Computed values

Compound & Symmetry & System & Functional & Remark & Result \\
\hline
triclinic Ca₂CrP₃ & No. 2 & -3% biaxial strain in the (001) plane & DFT-PBEsol & - & density of states within about 0.4 eV of the Fermi energy 0.500 states/eV per atom; strain-induced change in total energy 9.428 meV atom⁻¹; average in-plane stress (tensile positive) -2.767 GPa \\
FeCoPt4Ni4 & P4mm & - & WC & - & net magnetization 0.88 μ_B/atom \\
tetragonal Rb₂MnI₄ & No. 139 & - & MACE-MPA-0 (machine-learned potential) & not the ground state & mean atomic volume 45.0 Å^3/atom \\
triclinic CuAs₂O₆ & No. 2 & on the lattice of CuV2O6 & LC-ωPBE & - & maximum local spin moment 0.775 μB \\